Computed values

When the reaction [CHO2]* + Ru(EtCp)2 → EtCp* + [CHO2]Ru(EtCp) (Ru(EtCp)2 = bis(ethylcyclopentadienyl)ruthenium) at a full inhibitor layer of HCOOH (bound by HCOOH + OH* → CHO2* + H2O; 1.4 per nm²) on methylated a-SiO2 (SiOCH model) with 2.8 Si-CH3 and 1.4 OH per nm² (supercell area 1.45 nm², p_gas = 10 Pa) is calculated with transition-state theory on optB88-vdW//r²SCAN+rVV10 (remark: not checked against measurements; one patch of a glass that a learned potential made; the slab may have a lower form; with estimated vibrations), the EA (Arrhenius) for volatile product desorption at 250 °C is 1.05 eV and the log10 of the first-order rate constant for desorption of the gaseous product in s⁻¹ at 250 °C is 6.8.
We ran r²SCAN+rVV10 on diethyl sulfide adsorbed on bare Cu(111) (0.88 nm² cell) and found that its molecular adsorption energy (negative if bound) is -1.26 eV.
We ran r2SCAN on Ni_Si-V_Si pair in NiSi2 (Fm-3m, cubic) (remark: not checked against measurements; which defect holds an off-stoichiometry is unsure) and found that its E_bind (> 0 is attractive) for Si vacancy and Ni on Si's site is -0.17 eV.
We ran r²SCAN+rVV10 on t-phase HfO2 (P42/nmc) with 9.38% Mg (cation-site basis) and 4.69% compensating O vacancies (O-site basis) (stress-free, Hf29Mg3O61 SQS supercell, one configuration) (remark: the tetragonal cell is distorted, and is tetragonal only on average; nearer to cubic than to tetragonal) and found that its effective coordination number around Mg is 5.3, its average length of bonds to Mg is 2.114 angstrom, its effective coordination number around Hf is 6.7, its average length of bonds to Hf is 2.130 angstrom, its effective coordination number around O is 3.5 and its average length of bonds to O is 2.132 angstrom.
We ran transition-state theory with Eckart tunneling on ωB97M-V//ωB97X-D3(BJ) on the gas-phase abstraction reaction of HfCl4 with SiH3 to give HfCl3 and SiH3Cl (remark: not checked against measurements; strong spin-orbit coupling is left out) and found that its base-10 logarithm of the high-pressure-limit probability of reaction per collision at 100 °C is -6.8, its base-10 logarithm of the high-pressure-limit probability of reaction per collision at 200 °C is -6.2, its base-10 logarithm of the high-pressure-limit probability of reaction per collision at 300 °C is -5.8 and its base-10 logarithm of the high-pressure-limit probability of reaction per collision at 400 °C is -5.5.
We ran PBEsol on r²SCAN+rVV10 geometries on a free-standing (101) slab of polar orthorhombic (Pca21) HfO2 with 8 cation layers (c as the polar axis, uptake of 1 HCl per surface in a 36 Å² cell) (remark: not checked against measurements) and found that its E(parent bulk) − E(monoclinic P21/c bulk) is 60.0 meV per cation.
We ran HSE06 (partly with r²SCAN force constants) + T-matrix and Boltzmann transport on interstitial P in diamond-cubic Ge (Fd-3m) (charge +1, no free-carrier scattering, 1e20 defects/cm³) (remark: the same calculation in r2SCAN missed its lab check on dopants that give free carriers; from a small supercell, whose images affect the defect strongly) and found that its mean defect-induced phonon scattering rate at 0.5 THz is 1.0 ns⁻¹, its mean defect-induced phonon scattering rate at 1 THz is 94 ns⁻¹, its mean defect-induced phonon scattering rate at 1.5 THz is 66 ns⁻¹, its mean defect-induced phonon scattering rate at 2 THz is 90 ns⁻¹, its mean defect-induced phonon scattering rate at 3 THz is 73 ns⁻¹ and its mean defect-induced phonon scattering rate at 4 THz is 62 ns⁻¹.
When Ag at the Ga position (Ag_{Ga}) in ZnGaInO4 (P2/m, monoclinic) (Ga and Zn ordered in rows, charge -1, spin 1/2, about Cs symmetry, nucleus: Zn with 5 O at 2.00 to 2.13 Å, 3.12 Å from the atom with the most spin, mean of 2 alike) is calculated with HSE06 (remark: the isotropic part lacks core polarization), the a_iso(⁶⁷Zn) is -4.71 MHz and the ⁶⁷Zn anisotropic hyperfine constant b (A∥ = a + 2b) is 0.11 MHz.